Calculated properties

According to PET-OMat-S (machine-learned potential), ZrHfBa2O6 in P4/mmm, no. 123 has a Hill shear modulus of 95.85 GPa, a modulus of elasticity (Hill average) of 238.2 GPa, an elastic stiffness c11 of 279.3 GPa, an elastic stiffness c12 of 101.1 GPa, an elastic stiffness c13 of 82.75 GPa and an elastic stiffness c33 of 297.6 GPa.

At the SevenNet-0 (machine-learned potential) level, Pt3Ca2O8 in R-3m, no. 166 shows a Hill shear modulus of 37.46 GPa, a modulus of elasticity (Hill average) of 102.0 GPa, an elastic stiffness c11 of 209.6 GPa, an elastic stiffness c12 of 125.0 GPa, an elastic stiffness c13 of 80.82 GPa and an elastic stiffness c33 of 147.6 GPa.